Calculated properties

r2SCAN on r2SCAN+rVV10 geometries predicts that a free-standing (101) film of 8 cation layers cut from polar orthorhombic (Pca21) Hf0.5Zr0.5O2 (polar axis c, Hf and Zr in alternate planes, 1×2 cell, with 3 × (F⁻ added on the positive face and O replaced by F on the negative face) per 74 Å² cell) (remark: not checked against measurements) has a bulk energy difference ΔE, parent phase minus monoclinic (P21/c) phase of 54.6 meV per cation and a vacuum level difference between the polar faces (positive minus negative) of 0.32 eV.
PBEsol on r2SCAN+rVV10 geometries predicts that a slab model of the tetragonal HfO2 (100) surface (P42/nmc, free-standing, 8 cation layers) (indexed with a = 3.6 Å, b = 3.6 Å, c = 5.2 Å, coverage of 3 H2O per 37 Å² on each surface) (remark: not checked against measurements) has a bulk energy difference ΔE, parent phase minus monoclinic (P21/c) phase of 134.8 meV per cation.
HSE06 on r2SCAN+rVV10 geometries gives a freestanding ZrO2 membrane with (001) faces and 2 cation layers, derived from the centrosymmetric Pbcn polymorph (Miller indices referred to a 5.0 × 5.6 × 5.2 Å cell, clean surface) (remark: not checked against measurements) a bulk energy difference ΔE, parent phase minus monoclinic (P21/c) phase of 112.1 meV per cation.